Q: What does PBEsol give for Nb2 Ni1 Ta1 W4 (C2/m, monoclinic) ((001)-plane biaxial strain: -3%, cell clamped out of plane)?
A: The near-Fermi-level density of states (DOS, window half-width ≈ 0.2 eV) is 0.736 states/eV per atom, the strain energy per atom is 55.14 meV per atom and the average in-plane stress (tensile positive) is -20.01 GPa.